Q: What does r²SCAN+rVV10 give for a single Ru adatom on Mo(110) with Pb in a quarter of its top layer (remark: the adatom is metastable, as it's lower once it enters or rearranges the surface; the added element's arrangement is assumed)?
A: The adatom–Mo bond length (shortest) at the most stable site is 2.44 Å, the perpendicular height over the clean surface's highest atom, in the most favorable site is 0.93 Å, the Bader charge q in the most favorable site is -0.57 e and the adatom local spin magnetic moment, magnitude, by Hirshfeld analysis at the energetically most favorable site is 0.34 μB.